Computed values

Task: estimate the HSE06@PBE result for a (11-20)-oriented film of Cs2O (about 8 Å thick, with Rb for the outermost Cs).
Answer: calculated min. direct gap 1.672 eV